Calculated properties

PBE+D3(BJ) run on 3R-MoSe₂, sheet, thickness of 4 layers (remark: doubtful) finished: ionization potential = 4.76 eV
PBE+D3(BJ) run on ordered Sb₂S₂.₅Se₀.₅ [Cm], sheet, thickness of 2 layers (remark: doubtful) finished: ionization potential = 5.25 eV